GaSb11 (Cm, #8) / PET-MAD-S 1.6 (machine-learned potential) / lowest ω_opt(Γ) (< 0 if imaginary) 32.04 1/cm
NiSi3P4 (I-42m, #121), at 6 GPa / MACE-MPA-0 (machine-learned potential) / lowest ω_opt(Γ) (< 0 if imaginary) 97.64 1/cm
Si2CGe (I-42d, #122), -1.5% biaxial strain in the (100) plane / DFT-PBEsol / lowest ω_opt(Γ) (< 0 if imaginary) 141.4 1/cm
WNbMo2 (Imm2, #44) / PET-OMat-S (machine-learned potential) / lowest ω_opt(Γ) (< 0 if imaginary) 148.5 1/cm
tetragonal perovskite KNbO3, -2.4% biaxial strain in the (001) plane / PBE+D3(BJ) (remark: doubtful: it relaxed to a cell whose proportions differ from the given one's by over 8%) / lowest ω_opt(Γ) (< 0 if imaginary) 136.0 1/cm / ε_∞ (isotropic average) 5.078 / zero-frequency electronic refractive index (directional average) 2.253 / n_e − n_o -0.314; vs expt.: unstrained KNbO3 (Amm2): electronic permittivity 4.5 (single crystal, at 1060 nm, square of refractive index at 1.06 um), refractive index 2.33 (at 633 nm); unstrained KNbO3 (orthorhombic, Amm2): size of the birefringence 0.1323 (single crystal, at 1064 nm)
AlH2F (P4/mmm, #123) / PET-MAD-S 1.6 (machine-learned potential) / lowest ω_opt(Γ) (< 0 if imaginary) 246.1 1/cm
wurtzite BAs (P63mc) / DFT-PBEsol / lowest ω_opt(Γ) (< 0 if imaginary) 130.3 1/cm / ε_∞ (isotropic average) 9.715 / zero-frequency electronic refractive index (directional average) 3.117; vs expt.: BAs (zincblende, F-43m): refractive index 3.29 (298 K)
tetragonal SrTiO3 (I4/mcm, #140) / DFT-PBE / lowest ω_opt(Γ) (< 0 if imaginary) -122.2 1/cm